{"compound": "Ca4PdAu2", "space_group": "R-3m", "method": "r2SCAN meta-GGA", "ε_1 at 633 nm": -5.4, "imaginary relative permittivity (2nk) at 633 nm": 8.4}
{"compound": "trigonal La3Ni2P4Ru2", "space_group": "P-3m1, #164", "method": "r2SCAN meta-GGA", "ε_1 at 633 nm": 5.4, "imaginary relative permittivity (2nk) at 633 nm": 13}